At the HSE06-D3(BJ)//r2SCAN+rVV10 level, the reaction O-Al(NMe2)2* + H2O → O-Al(NMe2)(OH)* + HNMe2 (co-reactant's ligand exchange; following O-H* + Al(NMe2)3 → O-Al(NMe2)2* + HNMe2; the grafted Al is bonded to one O and one OH of the surface) on α-cristobalite SiO$_2$(101) at a hydroxyl coverage of 4.9 nm⁻² (one OH per silanol Si) (1.63 nm² cell) (remark: not checked against measurements; includes a rearrangement after desorption; other bonds change too) shows a desorption energy E$_{des}$ of the gaseous product of -0.42 eV.